Computed values

Calculations on a Zn atom (bonded to 4 O; 2.23 Å from the defect) at an O vacancy holding one H (charge -1; as H on metal; the missing O was bonded to 2 In, 1 Ga and 1 Zn; nearest metals In at 1.6 Å, In at 2.0 Å, Zn at 2.2 Å, Ga at 3.3 Å and Ga at 3.4 Å) in amorphous InGaZnO4 with HSE06 on r2SCAN geometries (remark: such values missed their lab check; a learned potential made the glass; metals trap two of the electrons, and in HSE06 such forms are almost never as stable as charge +1; the sign means little, as η is near 1) yield a quadrupole coupling C_Q of ⁶⁷Zn of 30.9 MHz.